{"compound": "triclinic MgV₆O₁₅", "space_group": "P1, no. 1", "method": "r2SCAN+U", "cell volume per atom [Å³/atom]": 11.6}
{"compound": "Ba4Bi3MnO12", "space_group": "Im-3m", "method": "r2SCAN meta-GGA", "average Bader charge of Ba [e]": 1.60, "average Bader charge of Bi [e]": 2.30, "average Bader charge of Mn [e]": 1.91, "average Bader charge of O [e]": -1.27}
{"compound": "triclinic Na₂Mo₄O₁₃", "space_group": "P-1, no. 2", "method": "r2SCAN shifted to the HSE06 gap", "n (λ = 589 nm, E at 47° to b)": 2.17, "refractive index (589 nm, 45° from c)": 2.25, "n (λ = 589 nm, E at 44° to b)": 2.26}
{"compound": "monoclinic NaPb₂BiSe₄", "space_group": "P2/m, no. 10", "method": "r2SCAN+rVV10", "average Bader volume of Na [Å³]": 9.3, "average Bader volume of Pb [Å³]": 25.3, "average Bader volume of Bi [Å³]": 24.2, "average Bader volume of Se [Å³]": 33.6}
{"compound": "orthorhombic YBi₂RuO₈", "space_group": "Cmmm, no. 65", "method": "r2SCAN meta-GGA", "fractional change in magnetic moment per fractional change in volume": 1.18, "inverse volume compressibility [GPa]": 141}
{"compound": "RbFeBr4", "space_group": "P21/m", "method": "HSE06 hybrid DFT", "calculated energy gap [eV]": 3.09}
{"compound": "orthorhombic La₃Cu₄Si₄", "space_group": "Immm, no. 71", "method": "r2SCAN meta-GGA", "unscreened Drude plasma energy [eV]": 3.21, "lowest of the three principal unscreened plasma energies [eV]": 2.35, "lowest plasmon energy [eV]": 14.26, "solar absorptance of an opaque sample [%]": 49, "visible transmittance T_vis at a film thickness of 10 nm [%]": 30, "width of the hyperbolic frequency range [eV]": 0.00}
{"compound": "monoclinic CsAsSe₂", "space_group": "P2₁/c, no. 14", "method": "r2SCAN+rVV10", "number of electrons in occupied 5p states per Cs atom": 6.0, "occupied Cs 5p band center relative to the valence band maximum [eV]": -7.98, "number of electrons in occupied 4s states per As atom": 1.8, "occupied As 4s band center relative to the valence band maximum [eV]": -10.48, "number of electrons in occupied 4p states per As atom": 2.9, "number of electrons in occupied 4p states per Se atom": 4.6}
{"compound": "tetragonal Sr₂InO₃F", "space_group": "P4/nmm, no. 129", "method": "r2SCAN meta-GGA", "enthalpy of formation [eV per atom]": -2.80}
{"compound": "tetragonal Sc₂ZrCo", "space_group": "P4/mmm, no. 123", "method": "r2SCAN meta-GGA", "lightness (L*)": 78, "a* coordinate in CIELAB color space": -3, "yellowness (b*)": 3, "C*": 5}
{"compound": "monoclinic SrMgBe₂F₈", "space_group": "C2/m, no. 12", "method": "r2SCAN meta-GGA", "average Bader charge of Sr [e]": 1.77, "average Bader charge of Mg [e]": 1.80, "average Bader charge of Be [e]": 1.78, "average Bader charge of F [e]": -0.89}
{"compound": "tetragonal SrCu₂Sb₂O₄Se₂", "space_group": "I4/mmm, no. 139", "method": "r2SCAN+rVV10", "calculated Eg^SOC [eV]": 0.00}